Within DFT (PBEsol), CGa2S (P-4m2, no. 115) is found to have a ΔH_f of -0.14 eV/atom.
PSeSn (Immm, no. 71) was studied in optPBE-vdW, where its ΔH_f equals -0.04 eV/atom.